Ta₂Nb₅ [I4/mmm], +2% (001) biaxial strain; PET-MAD-S 1.6 (machine-learned potential); mean atomic volume: 18.4 A^3/atom